DFT results

N dangling bond (backed by three Ga) with added OH near the interface of Si3N4 on the polar faces of GaN, distance from interface 2 1.0 Å, within GaN, (000-1) N-face in contact with Si3N4 | HISS (remark: one site in one model; the site was built around H, so may be tight; a lower structure may be missing; a nearby site is lower; a lower state of another sort isn't counted; its depth differs with its charge; not checked against measurements) | Eb (positive if bound) relative to an isolated OH radical at fixed charge 0 1.99 eV | energy to remove the bound OH as a free radical, with EF at mid-gap of GaN 1.75 eV | binding energy (bound if positive) w.r.t. the free OH radical, n-type limit with EF at the CBM of GaN -0.28 eV
Si dangling bond (backed by three O) with added OH near the interface of SiO2 on Si0.75Ge0.25(001) strained to Si, at a depth of 3.6 Å in amorphous SiO2 from interface 2 | HSE (remark: one site in one model; the site was built around H, so may be tight; a lower structure may be missing; not checked against measurements) | Eb (positive if bound) relative to an isolated OH radical at fixed charge 0 5.86 eV | Eb(OH) relative to the isolated OH radical, Eb > 0 if bound, EF = EV of Si0.75Ge0.25 5.86 eV | energy to remove the bound OH as a free radical, with EF at mid-gap of Si0.75Ge0.25 5.86 eV | binding energy (bound if positive) w.r.t. the free OH radical, n-type limit with EF at the CBM of Si0.75Ge0.25 5.86 eV
As dangling bond (backed by two Ga) with added OH near the interface of Al2O3 on As-terminated GaAs(001), 0.7 Å below the upper Al2O3/As-terminated GaAs(001) interface (interface 1), in the GaAs | HSE (remark: one site in one model; the site was built around H, so may be tight; a lower structure may be missing; the passivant doesn't stay bonded at the defect; the defect moves or rebonds away from this site; not checked against measurements) | Eb (positive if bound) relative to an isolated OH radical at fixed charge 0 4.30 eV | Eb(OH) relative to the isolated OH radical, Eb > 0 if bound, EF = EV of GaAs 3.25 eV | energy to remove the bound OH as a free radical, with EF at mid-gap of GaAs 3.87 eV | binding energy (bound if positive) w.r.t. the free OH radical, n-type limit with EF at the CBM of GaAs 3.72 eV